## the aqueous cleavage of the Hf-O bond of Hf(OH)2F-OHf(OH)3 (a cluster model of HfO2) by H2O2 (keeping its O-O bond), 3 further explicit waters, etchant at 1 mol/L, a path on which the metal first binds the new group
PBE0-D3(BJ)/SMD//B3LYP-D4 results
remark: this method missed its lab check; includes the metal's uptake of water; the metal may hold too few waters; forms with a further bridge, which can be much lower, were left out
relative Gibbs energy of the pre-reactive complex (25 °C, separated reactants as zero): -51.8 kJ mol⁻¹
Gibbs energy change at 25 °C from the separated reactants to the first intermediate (bond uncleaved, metal bearing a new group other than water): -60.9 kJ mol⁻¹
G_rel of intermediate 2 after coordination of a new non-water ligand to the metal and before bond cleavage (25 °C, reference: separated reactants): -96.9 kJ mol⁻¹
ΔG(separated reactants → TS3) at 25 °C with 2 H transfers in TS3: -49.5 kJ mol⁻¹
free-energy change from the separated reactants to the third intermediate at 25 °C (scissile bond intact, incoming non-water group coordinated to the metal): -47.9 kJ mol⁻¹
Gibbs energy of the fourth intermediate relative to the separated reactants (with the bond whole and a new group other than water on the metal, 25 °C): -48.3 kJ/mol

## the aqueous oxidation of the Ge-H bond of Ge(GeH3)F2-H (a cluster model of germanium) by H2O2, 3 further explicit waters, etchant at 1 mol/L, multistep oxidation
PBE0-D3(BJ)/SMD//B3LYP-D4 results
remark: this method missed its lab check
relative Gibbs energy of the pre-reactive complex (25 °C, separated reactants as zero): 26.1 kJ mol⁻¹
Gibbs energy of the addition intermediate at 25 °C measured from the isolated reactants: 43.9 kJ mol⁻¹
Gibbs energy at 25 °C of the 2nd TS (forming bond H–O, breaking bonds Ge–H and O–O) minus that of the separated reactants: 118.5 kJ mol⁻¹
Gibbs free energy of the product complex relative to the separated reactants at 25 °C: -364.8 kJ mol⁻¹

## cleavage of the Si–Ge bond by H₃PO₄ in water for the SiH₂(GeH₃)-GeH₃ cluster model of SiGe, 3 extra explicit H2O, [etchant] = 1 M, direct route, no adduct
LC-ωPBE-D3(BJ)/SMD//B3LYP-D4 results
remark: this method missed its lab check
relative Gibbs energy of the pre-reactive complex (25 °C, separated reactants as zero): 29.5 kJ mol⁻¹
free energy of TS1 (forming Si-O, breaking Si-Ge) relative to isolated reactants at 25 °C: 130.1 kJ mol⁻¹
ΔG(separated reactants → intermediate) at 25 °C, with the bond cleaved and a new substituent on the central atom: 122.7 kJ mol⁻¹
Gibbs free energy of the product complex relative to the separated reactants at 25 °C: -30.1 kJ mol⁻¹

## aqueous cleavage of the Si-H bond of Si(OSiH3)(SiH3)(OH)-H (a cluster model of silicon with oxygen) by OH⁻, microsolvated by 3 extra waters, 1 mol/L etchant, associative route
ωB97M-V/C-PCM//B3LYP-D4 results
remark: this method missed its lab check
relative Gibbs energy of the pre-reactive complex (25 °C, separated reactants as zero): -15.1 kJ mol⁻¹
Gibbs free energy of the first transition state (Si-O bond formation and 2 H transfers) relative to the separated reactants at 25 °C: 24.9 kJ mol⁻¹
relative Gibbs energy of intermediate 1 (adduct, 25 °C, separated reactants = 0): -4.6 kJ mol⁻¹
Gibbs energy of the Si–H cleavage transition state (TS2) at 25 °C measured from the reactants at infinite separation: 20.5 kJ mol⁻¹
relative Gibbs energy ΔG of INT2 (bond cleaved, incoming group bound to the central atom, 25 °C, separated reactants as zero): 1.9 kJ mol⁻¹
Gibbs free energy of the product complex relative to the separated reactants at 25 °C: -107.7 kJ mol⁻¹

## Si-Si cleavage reaction between F⁻(aq) and the Si(OH)F₂-SiH₃ cluster model of silicon, microsolvated by 3 extra waters, 1 mol/L etchant, associative route
r2SCAN-D4/SMD//B3LYP-D4 results
remark: this method missed its lab check
relative Gibbs energy of the pre-reactive complex (25 °C, separated reactants as zero): 5.9 kJ mol⁻¹
relative Gibbs energy of intermediate 1 (adduct, 25 °C, separated reactants = 0): -12.0 kJ mol⁻¹
ΔG‡ of TS2 (Si–Si scission, 25 °C) measured from the separated reactants: 55.6 kJ mol⁻¹
relative Gibbs energy ΔG of INT2 (bond cleaved, incoming group bound to the central atom, 25 °C, separated reactants as zero): 33.8 kJ mol⁻¹
ΔG(separated reactants → TS3) at 25 °C with 2 H transfers in TS3: 33.7 kJ mol⁻¹
Gibbs free energy of the product complex relative to the separated reactants at 25 °C: -120.6 kJ mol⁻¹

## aqueous cleavage of the Si-O bond of Si(OH)3-OH by acetic acid, microsolvated by 3 extra waters, 1 mol/L etchant, associative route
PBE0-D3(BJ)/SMD//B3LYP-D4 results
remark: this method missed its lab check
relative Gibbs energy of the pre-reactive complex (25 °C, separated reactants as zero): 11.8 kJ mol⁻¹
Gibbs free energy difference ΔG at 25 °C of transition state 1 (Si-O formation accompanied by H transfer) with respect to the sum of the isolated reactants: 62.5 kJ mol⁻¹
relative Gibbs energy of intermediate 1 (adduct, 25 °C, separated reactants = 0): 50.7 kJ mol⁻¹
relative free energy at 25 °C of the adduct formed as the second intermediate, with the sum of the isolated reactants set to zero: 50.6 kJ mol⁻¹
Gibbs energy of the Si–O cleavage transition state (TS2) at 25 °C measured from the reactants at infinite separation: 65.5 kJ mol⁻¹
Gibbs free energy of the product complex relative to the separated reactants at 25 °C: 29.8 kJ mol⁻¹

## aqueous cleavage of the Si-O bond of Si(OH)2-O in the ring Si(OH)2O(SiH2O)3 (a cluster model of SiO2) by F⁻, microsolvated by 3 extra waters, 1 mol/L etchant, associative route
ωB97M-V/SMD//B3LYP-D4 results
remark: this method missed its lab check
relative Gibbs energy of the pre-reactive complex (25 °C, separated reactants as zero): 16.2 kJ mol⁻¹
ΔG of TS1 for Si-F bond formation at 25 °C with respect to the separate reactants: 27.2 kJ mol⁻¹
Gibbs energy of the addition intermediate at 25 °C measured from the isolated reactants: 24.5 kJ mol⁻¹
Gibbs energy of the Si–O cleavage transition state (TS2) at 25 °C measured from the reactants at infinite separation: 57.9 kJ mol⁻¹
Gibbs free energy of the product complex relative to the separated reactants at 25 °C: 31.5 kJ mol⁻¹

## In–Sb bond cleavage in InCl₂(H₂O)-SbH₂ (a cluster model of InSb) by OH⁻ in aqueous solution, 3 extra explicit H2O, [etchant] = 1 M, hydrolysis pathway
ωB97M-V/C-PCM//B3LYP-D4 results
remark: this method missed its lab check; includes the metal's uptake of water; the metal may hold too few waters
relative Gibbs energy of the pre-reactive complex (25 °C, separated reactants as zero): -55.3 kJ mol⁻¹
Gibbs energy of the intermediate relative to the separated reactants (with the bond broken and no new group other than water on the metal, 25 °C): 37.9 kJ/mol
relative free energy of the second transition structure (H transfer) at 25 °C, with the sum of the isolated reactants set to zero: 53.7 kJ mol⁻¹
Gibbs free energy of the product complex relative to the separated reactants at 25 °C: -10.3 kJ mol⁻¹

## Si-N cleavage reaction in silicon nitride wet etching by aqueous HF₂⁻ (model cluster Si(NH₂)₃-NHSi(NH₂)₃), microsolvated by 3 extra waters, 1 mol/L etchant, associative route
PBE0-D3(BJ)/SMD//B3LYP-D4 results
remark: this method missed its lab check
relative Gibbs energy of the pre-reactive complex (25 °C, separated reactants as zero): 3.1 kJ mol⁻¹
ΔG of TS1 for Si-F bond formation at 25 °C with respect to the separate reactants: 28.0 kJ mol⁻¹
relative Gibbs energy of intermediate 1 (adduct, 25 °C, separated reactants = 0): -28.1 kJ mol⁻¹
relative free energy at 25 °C of the adduct formed as the second intermediate, with the sum of the isolated reactants set to zero: 23.6 kJ mol⁻¹
ΔG(separated reactants → H-transfer TS3) at 25 °C: 23.5 kJ mol⁻¹
G(INT3, adduct) − G(separated reactants) at 25 °C: 0.2 kJ mol⁻¹

## aqueous cleavage of the B-O bond of B(OH)2-OSi(OH)3 (a cluster model of borosilicate glass) by F⁻ with NH4⁺, with 3 extra water molecules treated explicitly, 1 mol L⁻¹ preassembled etchant, via an associative pathway
PBE0-D3(BJ)/SMD//B3LYP-D4 results
remark: this method missed its lab check
relative Gibbs energy of the pre-reactive complex (25 °C, separated reactants as zero): 0.9 kJ mol⁻¹
ΔG of TS1 for B-F bond formation at 25 °C with respect to the separate reactants: 36.1 kJ mol⁻¹
Gibbs energy of the addition intermediate at 25 °C measured from the isolated reactants: 1.3 kJ mol⁻¹
Gibbs energy of the B–O cleavage transition state (TS2) at 25 °C measured from the reactants at infinite separation: 57.1 kJ mol⁻¹
Gibbs free energy of the product complex relative to the separated reactants at 25 °C: 3.1 kJ mol⁻¹

## reaction of Si(NH₂)₂(OH)-NHSiH₃ (Si3N4 cluster model) with two HF in water to break the Si–N bond, with 3 extra water molecules treated explicitly, 1 mol L⁻¹ preassembled etchant, via an associative pathway
LC-ωPBE-D3(BJ)/SMD//B3LYP-D4 results
remark: this method missed its lab check
relative Gibbs energy of the pre-reactive complex (25 °C, separated reactants as zero): -15.7 kJ mol⁻¹
ΔG of TS1 for Si-F bond formation at 25 °C with respect to the separate reactants: 8.8 kJ mol⁻¹
relative Gibbs energy of intermediate 1 (adduct, 25 °C, separated reactants = 0): -43.5 kJ mol⁻¹
relative Gibbs energy of TS2 (3 H transfers, 25 °C, separated reactants = 0): -38.1 kJ mol⁻¹
relative free energy at 25 °C of the adduct formed as the second intermediate, with the sum of the isolated reactants set to zero: -71.6 kJ mol⁻¹
ΔG(TS3, Si–F formation) vs. separated reactants at 25 °C: -47.7 kJ mol⁻¹

## cleavage of the Si–C bond in Si(CH₃)₃-CH₃, a molecular model of low-k organosilicate glass, by the HF₂⁻ ion in water, 3 extra explicit H2O, [etchant] = 1 M, direct route, no adduct
PBE0-D3(BJ)/SMD//B3LYP-D4 results
remark: this method missed its lab check
relative Gibbs energy of the pre-reactive complex (25 °C, separated reactants as zero): 30.8 kJ mol⁻¹
Gibbs energy of the transition state relative to the separated reactants (Si-F forms, Si-C breaks and H transfer, 25 °C): 184.0 kJ/mol
Gibbs free energy of the product complex relative to the separated reactants at 25 °C: -57.2 kJ mol⁻¹

## the aqueous cleavage of the Si-O bond of Si(OSiH3)2(OH)-OSiH3 (a cluster model of SiO2) by acetic acid, 3 further explicit waters, etchant at 1 mol/L, associative path
PBE0-D3(BJ)/SMD//B3LYP-D4 results
remark: this method missed its lab check
relative Gibbs energy of the pre-reactive complex (25 °C, separated reactants as zero): 13.5 kJ mol⁻¹
relative Gibbs energy of intermediate 1 (adduct, 25 °C, separated reactants = 0): 75.9 kJ mol⁻¹
relative free energy at 25 °C of the adduct formed as the second intermediate, with the sum of the isolated reactants set to zero: 73.7 kJ mol⁻¹
ΔG‡ for Si-O bond cleavage via TS3 measured from the separated reactants at 25 °C: 81.4 kJ mol⁻¹
Gibbs free energy of the product complex relative to the separated reactants at 25 °C: 53.9 kJ mol⁻¹

## neutral Si–N hydrolysis of Si(OH)₂F-NHSiH₃ (Si3N4 cluster model) in water, +3 explicit H2O, pure H2O, associative
ωB97M-V/C-PCM//B3LYP-D4 results
remark: this method missed its lab check
relative Gibbs energy of the pre-reactive complex (25 °C, separated reactants as zero): 12.8 kJ mol⁻¹
ΔG of TS1 for Si-O bond formation at 25 °C with respect to the separate reactants: 38.2 kJ mol⁻¹
relative Gibbs energy of intermediate 1 (adduct, 25 °C, separated reactants = 0): 31.2 kJ mol⁻¹
relative free energy at 25 °C of the adduct formed as the second intermediate, with the sum of the isolated reactants set to zero: 53.0 kJ mol⁻¹
ΔG(separated reactants → H-transfer TS3) at 25 °C: 65.4 kJ mol⁻¹
G(INT3, adduct) − G(separated reactants) at 25 °C: 5.9 kJ mol⁻¹

## aqueous cleavage of the Si-B bond of SiH2(OH)-BH3⁻ (a cluster model of boron-doped silicon) by HF, 3 extra explicit H2O, [etchant] = 1 M, direct route, no adduct
ωB97M-V/SMD//B3LYP-D4 results
remark: this method missed its lab check
relative Gibbs energy of the pre-reactive complex (25 °C, separated reactants as zero): 19.6 kJ mol⁻¹
free energy of TS1 (H transfer) relative to isolated reactants at 25 °C: 79.5 kJ mol⁻¹
Gibbs energy change on forming the intermediate (bond not yet broken) from the isolated reactants at 25 °C: 20.9 kJ mol⁻¹
Gibbs free energy of the product complex relative to the separated reactants at 25 °C: -91.0 kJ mol⁻¹

## aqueous cleavage of the Ti-N bond of Ti(NH2)3-NHTi(NH2)3 (a cluster model of a nitrogen-rich nitride of Ti) by water, pure-water hydrolysis, 3 explicit water molecules added
ωB97M-V/C-PCM//B3LYP-D4 results
remark: this method missed its lab check; includes the metal's uptake of water; the metal may hold too few waters; forms with a further bridge, which can be much lower, were left out
relative Gibbs energy of the pre-reactive complex (25 °C, separated reactants as zero): -298.7 kJ mol⁻¹
free energy barrier to Ti–N bond breaking measured from the isolated reactants at 25 °C: -263.3 kJ mol⁻¹
Gibbs free energy of the product complex relative to the separated reactants at 25 °C: -327.0 kJ mol⁻¹

## Si–O bond cleavage in SiF₃-OSi(OSiH₃)₃ (a cluster model of SiO₂) by HF₂⁻ in aqueous solution, microsolvated by 3 extra waters, 1 mol/L etchant, associative route
r2SCAN-D4/SMD//B3LYP-D4 results
remark: this method missed its lab check
relative Gibbs energy of the pre-reactive complex (25 °C, separated reactants as zero): 20.8 kJ mol⁻¹
relative Gibbs energy of intermediate 1 (adduct, 25 °C, separated reactants = 0): -32.1 kJ mol⁻¹
Gibbs energy change from the separated reactants to transition state 2 (formation of the Si–F bond accompanied by hydrogen transfer) at 25 °C: -14.3 kJ mol⁻¹
relative free energy at 25 °C of the adduct formed as the second intermediate, with the sum of the isolated reactants set to zero: -42.0 kJ mol⁻¹
G(INT3, adduct) − G(separated reactants) at 25 °C: -49.9 kJ mol⁻¹
Gibbs free energy of the product complex relative to the separated reactants at 25 °C: -53.4 kJ mol⁻¹

## acid hydrolysis of the Si–C bond in Si(CH₂SiH₃)F₂-CH₂SiH₃ (a cluster model of SiC or SiCO) by H₃O⁺ in aqueous solution, 3 extra explicit H2O, [etchant] = 1 M, direct route, no adduct
PBE0-D3(BJ)/SMD//B3LYP-D4 results
remark: this method missed its lab check; probably too high, as the hydronium must stay beside the bond
relative Gibbs energy of the pre-reactive complex (25 °C, separated reactants as zero): 33.2 kJ mol⁻¹
free energy of TS1 (H transfer) relative to isolated reactants at 25 °C: 184.3 kJ mol⁻¹
Gibbs energy change on forming the intermediate (bond not yet broken) from the isolated reactants at 25 °C: 185.4 kJ mol⁻¹
Gibbs energy of the second transition state relative to the separated reactants (Si-O forms, Si-C breaks and H transfer, 25 °C): 198.7 kJ/mol
Gibbs free energy of the product complex relative to the separated reactants at 25 °C: -33.1 kJ mol⁻¹

## aqueous cleavage of the Sn-O bond of Sn(CH3)(OH)2-OSn(OH)2CH3 (a cluster model of a tin-oxo resist) by acid hydrolysis with H3O⁺, 3 extra explicit H2O, [etchant] = 1 M, hydrolysis pathway
ωB97M-V/C-PCM//B3LYP-D4 results
remark: this method missed its lab check; includes the metal's uptake of water; the metal may hold too few waters; forms with a further bridge, which can be much lower, were left out
relative Gibbs energy of the pre-reactive complex (25 °C, separated reactants as zero): -33.5 kJ mol⁻¹
Gibbs free energy of the product complex relative to the separated reactants at 25 °C: -9.7 kJ mol⁻¹

## Si-N cleavage reaction in the SiN_x wet etch by aqueous HF (model cluster Si(NHSiH₃)(NH₂)₂-NHSiH₃), microsolvated by 3 extra waters, 1 mol/L etchant, associative route
LC-ωPBE-D3(BJ)/SMD//B3LYP-D4 results
remark: this method missed its lab check
relative Gibbs energy of the pre-reactive complex (25 °C, separated reactants as zero): -3.2 kJ mol⁻¹
ΔG of TS1 for Si-F bond formation at 25 °C with respect to the separate reactants: 15.6 kJ mol⁻¹
relative Gibbs energy of intermediate 1 (adduct, 25 °C, separated reactants = 0): -45.0 kJ mol⁻¹
relative free energy at 25 °C of the adduct formed as the second intermediate, with the sum of the isolated reactants set to zero: 17.3 kJ mol⁻¹
G(INT3, adduct) − G(separated reactants) at 25 °C: -5.4 kJ mol⁻¹
Gibbs free energy of the product complex relative to the separated reactants at 25 °C: -70.1 kJ mol⁻¹

## Si-Si scission by H2O(l) (Si model cluster: Si(OH)₃-SiH₃), +6 explicit H2O, pure H2O, associative
ωB97M-V/SMD//B3LYP-D4 results
remark: this method missed its lab check
relative Gibbs energy of the pre-reactive complex (25 °C, separated reactants as zero): 10.4 kJ mol⁻¹
Gibbs energy of the addition intermediate at 25 °C measured from the isolated reactants: 80.4 kJ mol⁻¹
ΔG(separated reactants → TS2) at 25 °C (H transfer with Si–Si bond breaking): 90.9 kJ mol⁻¹
Gibbs free energy of the product complex relative to the separated reactants at 25 °C: -106.7 kJ mol⁻¹

## the aqueous cleavage of the Ge-O bond of Ge(OH)3-OSiH3 (a cluster model of SiGe's oxide) by NH3, 3 further explicit waters, etchant at 1 mol/L, associative path
r2SCAN-D4/SMD//B3LYP-D4 results
remark: this method missed its lab check
relative Gibbs energy of the pre-reactive complex (25 °C, separated reactants as zero): 15.0 kJ mol⁻¹
ΔG of TS1 for Ge-N bond formation at 25 °C with respect to the separate reactants: 34.3 kJ mol⁻¹
relative Gibbs energy of intermediate 1 (adduct, 25 °C, separated reactants = 0): 4.4 kJ mol⁻¹
Gibbs free energy of TS2 (Ge–O bond formation) relative to the separated reactants at 25 °C: 26.0 kJ mol⁻¹
relative free energy at 25 °C of the adduct formed as the second intermediate, with the sum of the isolated reactants set to zero: 21.4 kJ mol⁻¹
ΔG(separated reactants → TS3) at 25 °C with 2 H transfers in TS3: 47.6 kJ mol⁻¹

## Ge-Si bond oxidation in an aqueous medium with HO₂⁻ as the oxidant (SiGe represented by a GeH₂(SiH₃)-SiH₃ cluster), 6 additional explicit water molecules, 1 M etchant, stepwise oxidation
ωB97M-V/C-PCM//B3LYP-D4 results
remark: this method missed its lab check
relative Gibbs energy of the pre-reactive complex (25 °C, separated reactants as zero): 28.8 kJ mol⁻¹
ΔG of TS1 for Si-O bond formation at 25 °C with respect to the separate reactants: 30.2 kJ mol⁻¹
Gibbs energy change on forming the intermediate (bond not yet broken) from the isolated reactants at 25 °C: 9.3 kJ mol⁻¹
Gibbs energy of the second transition state relative to the separated reactants (Ge-O forms, Ge-Si breaks, O-O breaks and H transfer, 25 °C): 46.5 kJ/mol
Gibbs free energy of the product complex relative to the separated reactants at 25 °C: -420.6 kJ mol⁻¹

## Al–N bond cleavage in Al(OH)₂(H₂O)-NHAl(OH)₂(H₂O) (a cluster model of AlN) by Cl⁻ in aqueous solution, explicit solvation by 3 further H2O, 1 mol dm⁻³ etchant, mechanism in which the metal first coordinates the new ligand
PBE0-D3(BJ)/SMD//B3LYP-D4 results
remark: this method missed its lab check; includes the metal's uptake of water; the metal may hold too few waters; forms with a further bridge, which can be much lower, were left out
relative Gibbs energy of the pre-reactive complex (25 °C, separated reactants as zero): -6.7 kJ mol⁻¹
G_rel of the intermediate after coordination of a new non-water ligand to the metal and before bond cleavage (25 °C, reference: separated reactants): 6.6 kJ mol⁻¹
Gibbs energy of the Al–N cleavage transition state (TS2) at 25 °C measured from the reactants at infinite separation: 51.7 kJ mol⁻¹
Gibbs free energy of the product complex relative to the separated reactants at 25 °C: -24.8 kJ mol⁻¹